Calculated properties

Q: What does r2SCAN+rVV10 give for a (110)-oriented surface of downeyite (SeO2) (top layer a half layer of O, then Se)?
A: The outward displacement of the outermost O atoms relative to the slab centre is -0.17 Å.

Task: estimate the DFT (r2SCAN) result for the (100) surface of Fe2NiPd [P4/mmm] (ending in FeNi over FePd and, on the other side, ending in FePd over FeNi).
Answer: surface energy averaged over both terminations 2.24 J m⁻² and average of the principal surface stresses (mean of both faces, tension positive) 2.0 N/m

Task: estimate the r2SCAN with HSE06 band edges result for an aluminum substitutional on titanium in Sr2TiO9P2 [Cc] (remark: further charges may be stable).
Answer: 300 K emission peak width (FWHM) for capture of a CBM electron by the 0 charge state 0.84 eV

Task: estimate the hybrid DFT (HSE06) result for a fluorine substitutional on oxygen in ordoñezite (ZnSb2O6) (8j site at (0.3, 0.3, 0.33)).
Answer: (0/1+) level relative to the valence band maximum 2.74 eV and (0/1+) level's depth below the conduction band minimum 0.03 eV

Q: What does hybrid DFT (HSE06) give for a defect pair of an aluminum substitutional on gallium and an arsenic substitutional on nitrogen in wurtzite GaN (remark: another spin is within 0.1 eV)?
A: The M_tot (q = +2) is 0 μB.

Task: estimate the r2SCAN with HSE06 band edges result for a carbon substitutional on oxygen in CaFe2O4-type Co2CaO4 (Wyckoff position 4c at (0.3, 0.25, 0.85)) (remark: further charges may be stable).
Answer: number of unpaired electrons (q = 0) 0.00 and number of unpaired electrons (q = -1) 1

Q: What does r2SCAN with HSE06 band edges give for a carbon substitutional on oxygen in CuLiO [I4/mmm]?
A: The number of unpaired electrons (q = 0) is 2 and the number of unpaired electrons (q = -1) is 1.

Q: What does DFT (r2SCAN) give for a (110)-oriented surface of fluor-topaz (Al2SiO4F2) (top layer a half layer of O, then Al, O, O, SiF2, AlO, AlO, SiF2, O, O, Al, 2 O and Al, from the bulk band edges)?
A: The electron affinity (EA) is 1.20 eV.